First-principles data

clean (111) surface of gold, band of the antisymmetric deformation of CH3 bonded to N (4 modes per cell) at the reacting site after the step SiMe3(NMe2) → SiMe3* + NMe2*, cell area 1.2 nm² | r2SCAN+rVV10 (remark: not checked against measurements; the real surface's full reconstruction is left out; the product may have lower forms) | infrared intensity (per cell, field normal to the surface): 3.3 km/mol
metal-ferroelectric-metal stack of (111)-oriented Pca2_1 Hf0.5Zr0.5O2 and Ir(111) electrodes at zero bias, 6 cation planes thick, ordered alloy, fcc Ir strained to fit the film, abrupt single-domain model, polarization counted from cubic fluorite, with 1/2 N added for each outermost cation at its top interface, polarized toward the top interface, at the interface that the polarization points toward | r2SCAN+rVV10 (remark: not checked against measurements) | areal density of contacts from the film's Hf to the electrode's Ir: 13.3 per nm² | shortest length of contacts from the film's Hf to the electrode's Ir: 2.86 Å | mean length of contacts from the film's Hf to the electrode's Ir: 3.40 Å | areal density of contacts from the film's Zr to the electrode's Ir: 13.3 per nm² | shortest length of contacts from the film's Zr to the electrode's Ir: 3.05 Å | mean length of contacts from the film's Zr to the electrode's Ir: 3.39 Å
amorphous In-Ga-Zn oxide (In:Ga:Zn = 1:4:1), O atom (bonded to 2 In and 1 Ga; to 2 In and 2 Ga without the defect; 2.75 Å from the defect) at an O vacancy holding two H (charge 0; as two H on metals; the missing O was bonded to 3 Ga; nearest metals Ga at 2.1 Å, Ga at 2.3 Å, Ga at 2.9 Å, Zn at 3.0 Å and Ga at 3.2 Å) | LAK on r2SCAN geometries (remark: such values missed their lab check; a learned potential made the glass; includes a lasting rearrangement of the glass) | quadrupole coupling C_Q of ¹⁷O: 4.59 MHz
Ge dangling bond (backed by two Si and one Ge) with added SH near the interface of SiO2 on relaxed Si0.5Ge0.5(001), depth in Si0.5Ge0.5 = 0.9 Å, relative to interface 1 | DFT (r2SCAN) (remark: one site in one model; shallow levels aren't counted; a lower structure may be missing) | stable charge across the gap of Si0.5Ge0.5: 0.00 e
an extra Mg atom in amorphous silicon oxycarbide with 9% C and no H, charge +2, Fermi level at mid-gap, mean over cells' lowest sites | r2SCAN+rVV10 on r2SCAN geometries (remark: not checked against measurements; the glass is a bond-switching model) | solution energy (against bulk Mg): -0.11 eV | solution energy (against a free Mg atom): -1.93 eV
AlN, B-Y pair (B_Al–Y_Al), charge -1, spin 1/2, about Cs symmetry, nucleus: N with 1 B at 1.59 Å and 3 Al at 1.91 to 1.92 Å, 1.59 Å from the atom with the most spin, mean of 2 alike | hybrid DFT (HSE06) | principal ¹⁴N hyperfine value (smallest in size): 12.0 MHz | principal ¹⁴N hyperfine value (middle in size): 12.2 MHz | principal ¹⁴N hyperfine value (largest in size): 17.8 MHz | core-polarization part of the isotropic ¹⁴N hyperfine coupling: -0.86 MHz
amorphous In-Ga oxide (In:Ga = 1:5), Ga atom (bonded to 4 O; 3.55 Å from the defect) at an O vacancy (charge +2; the missing O was bonded to 3 Ga; nearest metals Ga at 2.2 Å, Ga at 2.6 Å, Ga at 2.9 Å, Ga at 3.1 Å and Ga at 3.1 Å) | LAK on r2SCAN geometries (remark: such values missed their lab check; a learned potential made the glass) | quadrupole coupling C_Q of ⁷¹Ga: -22.2 MHz
HfZrO4 in Pc, No. 7, W-vacancy pair (W_Hf–V_O), polar orthorhombic phase, Hf and Zr in alternate (001) planes, charge 0, spin 1, on the O site with 2 Hf and 2 Zr at a mean 2.19 Å, about C1 symmetry, nucleus: O with 1 W at 2.07 Å, 1 Hf at 2.12 Å and 1 Zr at 2.12 Å, 2.07 Å from the atom with the most spin | hybrid DFT (HSE06) | principal ¹⁷O hyperfine value (smallest in size): 0.28 MHz | principal ¹⁷O hyperfine value (middle in size): -0.80 MHz | principal ¹⁷O hyperfine value (largest in size): 6.34 MHz | core-polarization part of the isotropic ¹⁷O hyperfine coupling: 1.48 MHz
clean (111) surface of rhodium, surface Rh atom (bonded to H and 9 Rh; level with the adsorbate-free surface's top heavy atom; one of 6 alike) beside reacted SiH3(NEt2) (split into C4H10NSi (on Rh) and 3 × H (on Rh)), coverage 1.01 × 10¹⁴ cm⁻² | r2SCAN ΔSCF on r2SCAN+rVV10 geometries (remark: its lab check passed, but had no case like this; other products may be lower) | core-level Rh 3d5/2 binding energy (from the Fermi level, calibrated to one measured line): 306.84 eV | core-level Rh 3d5/2 binding-energy shift (relative to the substrate's own line): -0.38 eV | initial-state part of the Rh 3d5/2 shift (relative to the substrate's own line): -0.43 eV | final-state (screening) part of the Rh 3d5/2 shift (relative to the substrate's own line): 0.05 eV
oxidative addition of CH3CH2I to Ir(C2H4)(acac) in the gas phase, giving Ir(C2H4)(C2H5)(acac)I, acac: acetylacetonate | ωB97X-D3(BJ) | C-I distance (broken bond, in the product): 3.41 Å | C-I Mayer bond order (broken bond, in the product): 0.04 | Ir-C distance (new bond in the product): 2.06 Å | Ir-C Mayer bond order (new bond in the product): 0.99 | Ir-I distance (new bond in the product): 2.58 Å | Ir-I Mayer bond order (new bond in the product): 0.91
MoSi2 in I4/mmm, No. 139, sulfur trapped by the molybdenum vacancy, S coordinated by 5 Si | DFT (r2SCAN) (remark: not checked against measurements) | binding energy of interstitial S to the vacancy (positive if they attract, without zero-point energy): 4.77 eV | binding energy of interstitial S to the vacancy (positive if they attract, with zero-point energy): 4.79 eV
stepped Ta(110) surface with a single Zn adatom at a close-packed step | transition-state theory on RPBE with PBEsol's prefactor (remark: the same calculation in r2SCAN+rVV10 missed its lab check on barriers) | rate per path of descending the step by a hop (25 °C): 4.2e+07 s⁻¹ | rate per path of descending the step by a hop (100 °C): 3.5e+08 s⁻¹ | rate per path of descending the step by a hop (250 °C): 3.9e+09 s⁻¹ | rate per path of descending the step by a hop (400 °C): 1.5e+10 s⁻¹